Simulation summary

1. YRhPtPd in Pmmm: HSE06 hybrid DFT bulk modulus K 162 GPa
2. BaAg2Ga3 in P6/mmm: DFT (PBEsol) bulk modulus K 66 GPa
3. ZrMo3CN3 in P3m1: DFT (PBEsol) bulk modulus K 335 GPa
4. NbPtGe in P63mc: HSE06 hybrid DFT bulk modulus K 191 GPa
5. W2TiAl in P42/mmc: DFT (PBEsol) bulk modulus K 215 GPa
6. Ba2CuIn in Fm-3m: DFT (PBEsol) bulk modulus K 27 GPa
7. BaCdGa2Al in I-4m2: HSE06 hybrid DFT bulk modulus K 51 GPa
8. LiNbPtZn in F-43m: PET-OMat-S (machine-learned potential) bulk modulus K 143 GPa
9. TiTaCuC in R3m: PET-MAD-S 1.6 (machine-learned potential) bulk modulus K 160 GPa
10. AgGaAl5 in P4/mmm: MACE-MPA-0 (machine-learned potential) bulk modulus K 71 GPa
11. Pb3ZnS3Te in R3m: DFT (PBEsol) bulk modulus K 37 GPa
12. Sc4AuGa3 in P4/mmm: PET-MAD-S 1.6 (machine-learned potential) bulk modulus K 80 GPa
13. LiNi4Sb in F-43m: PET-OMat-S (machine-learned potential) bulk modulus K 131 GPa
14. cubic perovskite potassium metatantalate, optimized from Pm-3m input geometry: DFT (PBEsol) bulk modulus K 204 GPa; vs experimental value: bulk modulus = 235 GPa (cubic perovskite, adiabatic)
15. MgSc2SnO6 in R3: MACE-MPA-0 (machine-learned potential) bulk modulus K 153 GPa
16. Pd3AuZn4 in P4/mmm: PET-MAD-S 1.6 (machine-learned potential) bulk modulus K 125 GPa
17. Ga2SbSe in R-3m: r2SCAN meta-GGA bulk modulus K 64 GPa
18. Cs3OI in Pm-3m: N12 bulk modulus K 15 GPa
19. Ti2MoSi in P42/mmc: DFT (PBEsol) bulk modulus K 180 GPa
20. Al7As5Sb2 in I-4m2: PET-OMat-S (machine-learned potential) bulk modulus K 61 GPa
21. ordered Cd0.5Zn0.5S0.75Te0.25 in R3m: SG4 bulk modulus K 58 GPa
22. CoNi5 in Cmmm: DFT (PBEsol) bulk modulus K 232 GPa
23. Cs4Cu3Ag in Pmm2: MACE-MPA-0 (machine-learned potential) bulk modulus K 12 GPa
24. Ba3Ag2Cd2As4 in P-3m1: r2SCAN meta-GGA bulk modulus K 50 GPa